First-principles data

## Ba2TeSe2 (No. 139), interstitial H
r2SCAN+rVV10 with HSE06 band edges results
(+/0) donor level above the valence band: 1.11 eV
(+/0) donor level below the conduction band: 0.86 eV

## C2H10N2O6P2Zn2 (No. 14), Cl-for-O substitution, 4e site (0.43, 0.73, 0.2)
DFT-HSE06 results
(+/0) donor level above the valence band: 3.95 eV
(+/0) donor level below the conduction band: 3.15 eV
(0/−) acceptor level above the valence band: 3.95 eV
(0/−) acceptor level below the conduction band: 3.15 eV

## CaTiSiO5 (No. 15), N-for-O substitution, 8f (0.1, 0.21, 0.62)
DD-RSH-CAM results
remark: further charges may be stable
(3+/2+) triple donor level above the valence band: 1.82 eV
(3+/2+) triple donor level below the conduction band: 4.53 eV
(2+/−) transition level above the valence band: 3.10 eV
(2+/−) transition level below the conduction band: 3.25 eV

## T-YNbO4, Ti-for-Nb substitution
r2SCAN with HSE06 band edges results
remark: further charges may be stable
(+/−) transition level above the valence band: 1.08 eV
(+/−) transition level below the conduction band: 4.37 eV